DFT results

EAM (force field) predicts that Co6CuPd in Pmm2 has an alloy formation enthalpy from the P-6m2 parent compounds Co3Cu and Co3Pd of -4.151 meV atom⁻¹.